Computed values

r²SCAN+rVV10 gives AgTl2SbSe4 in R3m, #160 a formation energy per atom of -0.30 eV atom⁻¹.
r²SCAN gives Eu2ZnH4Br2 in C2 a formation energy per atom of -1.01 eV atom⁻¹.
r²SCAN predicts that Ir2FeHf in Fm-3m, #225 has a formation energy per atom of -0.53 eV atom⁻¹.
GGA-PBE predicts that YScPd in P-62m has a formation energy per atom of -0.63 eV atom⁻¹.
r²SCAN gives In5IrLa in P4/mmm, #123 a formation energy per atom of -0.53 eV atom⁻¹.
HSE gives RbCsGeF6 in F-43m, #216 a formation energy per atom of -2.88 eV atom⁻¹.
r²SCAN+rVV10 gives AgTeI in P41, #76 a formation energy per atom of -0.15 eV atom⁻¹.
r²SCAN+rVV10 predicts that SrCsTeCl in P4/nmm, #129 has a formation energy per atom of -2.14 eV atom⁻¹.
r²SCAN predicts that Ni6Sc2B in P4/mmm, #123 has a formation energy per atom of -0.46 eV atom⁻¹.
r²SCAN+rVV10 gives AgSiAsTe in I212121, #24 a formation energy per atom of 0.00 eV atom⁻¹.
GGA-PBE gives CdCs2Te2 in Cmc21, #36 a formation energy per atom of -0.84 eV atom⁻¹.
r²SCAN+rVV10 gives CrSCl in Pmmn, #59 a formation energy per atom of -1.30 eV atom⁻¹.
r²SCAN gives Fe2OI2 in I4/mmm a formation energy per atom of -0.71 eV atom⁻¹.
r²SCAN+rVV10 gives Ga3InHg2Te8 in P-4, #81 a formation energy per atom of -0.35 eV atom⁻¹.
r²SCAN gives Fe4BeSi5 in C2/m a formation energy per atom of -0.10 eV atom⁻¹.
r²SCAN predicts that YbFeGe in C2/m has a formation energy per atom of -0.32 eV atom⁻¹.
r²SCAN gives Cs2MnI4 in P21/m a formation energy per atom of -1.42 eV atom⁻¹.
r²SCAN+rVV10 predicts that Zr2IBr3 in Pm, #6 has a formation energy per atom of -1.38 eV atom⁻¹.
r²SCAN predicts that AuRbI3 in C2/m, #12 has a formation energy per atom of -0.79 eV atom⁻¹.
r²SCAN predicts that Be4LiB3N6 in P-3m1, #164 has a formation energy per atom of -0.93 eV atom⁻¹.
r²SCAN+rVV10 predicts that ZrLa2S5 in Pbam, #55 has a formation energy per atom of -2.29 eV atom⁻¹.
r²SCAN+U+rVV10 predicts that CoTcO4 in Cmmm has a formation energy per atom of -1.48 eV atom⁻¹.
r²SCAN+rVV10 predicts that Ra2PI in R-3m, #166 has a formation energy per atom of -1.57 eV atom⁻¹.
HSE gives LiGaSi2N4 in I-4 a formation energy per atom of -1.03 eV atom⁻¹.
r²SCAN gives ZrCdO3 in R3c, #161 a formation energy per atom of -2.71 eV atom⁻¹.
r²SCAN predicts that Co3Mn2Ge in Immm, #71 has a formation energy per atom of -0.23 eV atom⁻¹.
r²SCAN predicts that As8P8Te4 in P-1 has a formation energy per atom of 0.03 eV atom⁻¹.
r²SCAN predicts that MgBeB4H16 in P-4, #81 has a formation energy per atom of -0.14 eV atom⁻¹.
GGA-PBE predicts that Cr2RhPt in P4/mmm has a formation energy per atom of -0.22 eV atom⁻¹.
r²SCAN predicts that Ni2CaSi2 in P4/nmm, #129 has a formation energy per atom of -0.63 eV atom⁻¹.
r²SCAN gives Fe2ThGe2 in I4/mmm, #139 a formation energy per atom of -0.42 eV atom⁻¹.
r²SCAN predicts that ZnLiKO2 in C2/m, #12 has a formation energy per atom of -1.71 eV atom⁻¹.